First-principles data

With r2SCAN, we obtain for the recoil ejection of O from the surface of rearranged form of fluorinated β-Ga2O3(010), with terminal F and bridging F (kick 25° from the outward normal at a random open azimuth to the O atom, which has 3 O-Ga bonds to the surface and lies 1.75 Å below the highest atom, 1.37 nm² cell at 0 K) a mean length of its O-Ga bonds to the surface (before the kick) of 1.89 Å, a Bader charge of the kicked O (before the kick) of -1.27 e and a mean Bader charge of the Ga bonded to it (before the kick) of 2.00 e.